Simulation summary

When cubic Sc₂NS (Fd-3m) is calculated with DFT (r2SCAN), the transport spin polarization (negative if minority spins dominate) is 0.00 %, the lowest plasma frequency ω_p along any direction is 3.66 eV, the intraband plasma frequency maximised over crystal directions is 3.66 eV, the resistivity–MFP product is 20.8 10⁻¹⁶ Ω m², the ρ × λ (best axis) is 20.8 10⁻¹⁶ Ω m² and the highest ρλ among the transport axes is 20.8 10⁻¹⁶ Ω m².
When orthorhombic Ba₂AgBi (Amm2) is calculated with hybrid DFT (HSE06), the theoretical energy band gap is 0.00 eV.
When tetragonal AgCu₂TaSe₄ (P-42m) is calculated with Meep, on r2SCAN+rVV10 with the gap of HSE06, the wire-grid polarizer extinction ratio at 193 nm is 38.3 dB and the 193 nm transmittance as a wire-grid polarizer is 28 %.
When Ra3PbO (P63/mmc) (temperature: 300, bands: hse06, doping: 20) is calculated with r2SCAN's bands fitted to HSE06's (with spin-orbit coupling), the bandgap of the input band structure (HSE06 with spin-orbit coupling, negative if the bands overlap) is 0.10 eV.
We ran DFT (r2SCAN) on orthorhombic BaCdGeS₄ (Fdd2) and found that its electronic contribution to the dielectric constant is 4.83.
When NaPd3Hg5 (P6/mmm) is calculated with DFT (r2SCAN), the enthalpy of formation is -0.22 eV per atom.
We ran Boltzmann equation in PET-MAD, on a structure that the potential relaxed and DFT didn't on tetragonal CsCuO (I4/mmm) (temperature: 300) and found that its ratio of coherences' conductivity κ_C to total lattice thermal conductivity at 300 K (Boltzmann equation, machine-learned force field) is 11.00 %, its Γ_4ph/Γ_total of heat-carrying modes (300 K, BTE, ML potential) is 9.0 %, its thermal-conductivity-weighted median phonon mean free path at 300 K from the BTE with a machine-learning interatomic potential is 15.3 nm, its κ_lat (a axis, 300 K, MLIP-BTE) is 1.17 W/mK, its bb component of the lattice thermal conductivity tensor at 300 K (BTE with MLIP force constants) is 1.17 W/mK and its c-axis lattice thermal conductivity at 300 K from the Boltzmann transport equation with a machine-learned potential is 1.45 W/mK.
We ran hybrid DFT (HSE06) on monoclinic ordered Hg₀.₂Zn₀.₈Te (P2₁) (carriers: both) and found that its minimum same-k energy spacing between the topmost valence band and the next near the valence band maximum in HSE06 is 0.06 eV and its average effective mass of the heavier carrier (HSE06) is 0.44 m0.
When the (2-1-11) surface of Fe3CoSi4 (P31) is calculated with DFT (r2SCAN), the specific surface energy is 2.27 J m⁻².
We ran optB86b-vdW on rhombohedral InSn₂Se₄ (R-3m) and found that its enthalpy of formation is -0.45 eV per atom.
When tetragonal MnCo₃ (P4/mmm) is calculated with phonons alone in PBEsol, with the spins held in order, at 300 K, the phonon contribution to the electrical resistivity at 300 K is 15.07 μΩ-cm and the electronic mean free path ℓ (300 K, phonon scattering only) is 14.7 nm.
When trigonal GeSbTe (P3m1) (temperature: 300, bands: hse06, carriers: electrons, doping: 19) is calculated with AMSET without the carriers' screening of phonons (r2SCAN's bands fitted to HSE06's, with spin-orbit coupling), the AMSET-predicted Seebeck coefficient α at 300 K for 10¹⁹ cm⁻³ electron doping is -201 uV/K, the maximum n-type power factor along the best axis at 300 K (AMSET) is 77.9 μW/(cm K²) and the AMSET n-type PF_best/PF_worst at 300 K and the optimal doping for the best axis is 1.3.